Computed values

When HfCl₄ precursor or reactant on an unpassivated cubic TaN (100) surface, distorted (adsorbed as the whole molecule, 0.65 per square nanometre) is calculated with vdW-DF2 (remark: the thin slab distorts; the surface is metastable, as it has a lower form), the shortest bond from adsorbate Hf to surface N is 2.01 Å.
When HfNI adsorbed on Hf/N-terminated HfN(100) is calculated with rev-vdW-DF2 (remark: the program warned about an electronic state), the shortest Hf–N bond length between adsorbate and surface is 2.09 Å, the shortest bond between an Hf atom of the adsorbate and an Hf atom of the surface is 2.98 Å, the shortest I–Hf bond length between adsorbate and surface is 3.07 Å, the shortest N–Hf bond length between adsorbate and surface is 1.96 Å, the d(Hf–I) in the adsorbate is 2.96 Å and the d(Hf–N) in the adsorbate is 1.91 Å.
We ran r²SCAN+rVV10 on Hf(OEt)4 adsorbed on β-Si3N4(0001) with 6.0 NH2 and 6.0 NH per nm² (coverage 0.67 per nm², intact) and found that its shortest bond from adsorbate Hf to surface N is 2.35 Å, its min. d(H···O), H-bond with surface N-H as the donor is 2.02 Å, its largest change in Hf–O bond distance upon adsorption is 0.078 Å and its largest change in C–O bond distance upon adsorption is 0.014 Å.